[optB88-vdW//rev-vdW-DF2] the reaction MoCl4* + Si* → MoCl3* + SiCl* on Mo/Si-terminated tetragonal MoSi2(110) (remark: this method puts whole depositions too far uphill): reaction energy with each species adsorbed separately = 0.79 eV
[HSE06 on r2SCAN geometries] am-Ga2O3, O atom (bonded to 3 Ga; 2.79 Å from the defect) at interstitial H (charge -1; as a hydroxyl; nearest metals Ga at 2.4 Å, Ga at 2.6 Å, Ga at 2.8 Å, Ga at 2.8 Å and Ga at 2.9 Å) (remark: such values missed their lab check; a learned potential made the glass; metals trap two of the electrons): ¹⁷O NMR quadrupolar coupling parameter C_Q = 6.42 MHz
[DFT (r2SCAN)] TiSi2 (Fddd), free-standing 1.24 nm thick (010) film, with a the shortest axis and c the longest, 18 atomic layers, both faces Si-terminated and cut 0.72 Å above the next Ti layer, with 4.9 Cl atoms/nm² adsorbed in an ordered layer on the top face, 300 K, current along [100] (remark: not checked against measurements): G_ball/W = 7.19 G₀/nm, ballistic Landauer conductance per cross-sectional area G/A = 0.451 ×10¹⁵ S/m², ballistic conductance per unit area relative to bulk = 0.674, conductivity normalised by its bulk value at the same constant τ = 0.463, G_bal/G_bal,clean along the same crystal direction = 0.779
[HISS] O vacancy with added 2 H near the interface of SiO2 on the polar faces of 4H-SiC, 2.6 Å into the amorphous SiO2 from interface 1, the Si face (0001) of 4H-SiC against SiO2 (remark: one site in one model; not checked against measurements): ΔE_pass (molecular H2 reference, EF at 4H-SiC midgap, negative if exothermic) = -0.57 eV
[LAK on r2SCAN geometries] amorphous multicomponent oxide with In, Ga and Zn cations in a mole ratio of 2:1:3, nearest metal to an H on metal at an O vacancy holding two H (charge +2) (remark: such values missed their lab check, which had only other elements; a learned potential made the glass; some sites include a lasting rearrangement of the glass): mean magnitude of the ¹¹⁵In quadrupolar coupling constant C_Q over 4 sites where that atom is In = 297 MHz, unsigned quadrupolar coupling C_Q of the ¹¹⁵In nucleus, lowest value among 4 sites where the species is In = 200 MHz, unsigned quadrupolar coupling C_Q of the ¹¹⁵In nucleus, greatest value among 4 sites where the species is In = 446 MHz, site-to-site variation in the absolute ¹¹⁵In quadrupole coupling constant C_Q (1σ, 4 indium sites) = 105 MHz
[rev-vdW-DF2] reaction Ru(PhEt)* → Ru(cyclo[C(CH2CH2)CHCHCHCHCH])* + H* on Ru(10-15) precovered with 13.3 O per nm², 1.35 nm² cell, PhEt: ethylbenzene (remark: this method missed its lab check on clean surfaces' barriers; the surface itself rearranges; the search may have missed a lower arrangement of the layer; it binds differently on the clean surface): change in transition-state energy from the clean surface, with both energies relative to the gas = 3.41 eV
[DD-PBE0 on HSE06 geometries] hexagonal La2O3 (P-3m1), Al on La's site next to interstitial H, charge 0, spin 1/2, about C1 symmetry, nucleus: La with 7 O at 2.33 to 2.92 Å, 3.74 Å from the atom with the most spin (remark: this charge is never the stable one; the cell is far too small for this state): site spin magnetisation (Voronoi-cell integration) = 0.110 electrons
[BEEF-vdW on rev-vdW-DF2 geometries] uncoated RuAl(110) substrate, ordered monolayer of the phosphonic acid C4H11O3P (R-PO(OH)2 → RPO3H* + ½ H2, R = butyl) (remark: this kind of calculation missed its lab check; r2SCAN+rVV10's magnetism here may be an artefact): preferred areal density based on per-molecule energy (3.19 versus 3.99) = 3.19 molecules/nm²
[HISS] anatase TiO2, nitrogen on the oxygen site, net spin moment: 0 μB for charge +1, 1 μB for charge 0, metastable defect configuration for charge +1 (remark: one charge is never the lowest (negative U); a lower electronic state was found; the host itself traps this carrier about as well; this method missed its lab check): transition level ε(+1/0) measured from the VBM = 0.98 eV, transition level ε(+1/0) measured down from the CBM = 3.48 eV
[rev-vdW-DF2] Si3H8* → SiH3SiHSiH3* + H*, Co/Si-terminated CoSi(100), 3.2 Me-amd nm⁻² precoverage, 1.56 nm² cell, Me-amd: N,N'-dimethylacetamidinate (remark: this method missed its lab check on clean surfaces' barriers; the layer has a lower arrangement that the search missed; the barrier may be far too high, as the path may not begin at the reactant's lowest pose): ETS − E(gas-phase reactant) = 0.33 eV
[DFT (r2SCAN)] amorphous multicomponent oxide with In, Ga and Zn cations in a mole ratio of 3:2:1, O atom (bonded to 2 In and 1 Ga; 2.63 Å from the defect) at an O vacancy with two H 2.1 and 4.1 Å away (charge +2; as one H on metal and a hydroxyl; the missing O was bonded to 1 In and 2 Ga; the metals nearest to the vacant site are Ga at 2.4 Å, In at 2.5 Å, Ga at 2.6 Å, In at 3.2 Å and In at 3.3 Å) (remark: such values missed their lab check; a learned potential made the glass): ¹⁷O NMR quadrupolar coupling parameter C_Q = 5.38 MHz, asymmetry parameter η of the electric field gradient tensor = 0.36
[DFT (r2SCAN)] amorphous In-Zn oxide (In:Zn = 2:1), In atom (bonded to 6 O at 2.11 to 2.33 Å), defect-free, quenched sample 7 (remark: such values missed their lab check, which had only other elements; a learned potential made the glass): quadrupole coupling constant C_Q of ¹¹⁵In = 191 MHz, asymmetry parameter η of the electric field gradient tensor = 0.70